DFT results

rev-vdW-DF2 run on MgGa2SnN4 (I-42m) finished: formation energy = -0.48 eV per atom
DFT-HSE06 run on Cu2ZnSiSeS3 (P1) finished: formation energy = -0.66 eV per atom
DFT-r2SCAN run on SrSc2O4 (Cmcm) finished: formation energy = -3.63 eV per atom
r²SCAN+rVV10 run on Cu2SnTeS2 (Cmc21) finished: formation energy = -0.30 eV per atom
rev-vdW-DF2 run on MgIn2N2 (R-3m) finished: formation energy = -0.28 eV per atom
r²SCAN+U run on Na3Fe(PO4)2 (C2/c) finished: formation energy = -2.40 eV per atom
r²SCAN+rVV10 run on CsLiBrCl (Cmcm) finished: formation energy = -2.08 eV per atom
DFT-r2SCAN run on FeCo4Ga (P3m1) finished: formation energy = -0.14 eV per atom
DFT-r2SCAN run on Lu2Si2O7 (P43212) finished: formation energy = -3.48 eV per atom
r²SCANh run on Bi2Pt2O7 (Fd-3m) finished: formation energy = -0.94 eV per atom
r²SCANh run on chalcopyrite AgGaS2 (I-42d) finished: formation energy = -0.67 eV per atom; vs experiment: formation enthalpy = -302.8 kJ/mol (298 K, EMF)
r²SCAN+U run on NdCr3(BO3)4 (R32) finished: formation energy = -2.75 eV per atom
rev-vdW-DF2 run on AuSe4S2Br2 (P-1) finished: formation energy = -0.01 eV per atom
r²SCAN+rVV10 run on La6N5 (C2/m) finished: formation energy = -1.47 eV per atom
DFT-r2SCAN run on BaZnMoF7 (P21/c) finished: formation energy = -3.10 eV per atom